Calculated properties

[r2SCAN+rVV10] the (10-10) surface of α (corundum, R-3c) Ga2O3, with water at a chemical potential of -1.5 eV from a free molecule's energy at 0 K, lowest termination found (remark: not checked against measurements): H2O surface density = 4.5 H2O per nm²
[r2SCAN+rVV10] (210) face of the Pbca phase of HfO2, long axis a, with water at a chemical potential of -1.5 eV from a free molecule's energy at 0 K, lowest termination found (remark: not checked against measurements): H2O surface density = 4.1 H2O per nm²
[r2SCAN+rVV10] (10-10) surface of hexagonal (P-3m1) La2O3, with water at a chemical potential of -1.0 eV from a free molecule's energy at 0 K, lowest termination found (remark: not checked against measurements): H2O surface density = 10.5 H2O per nm²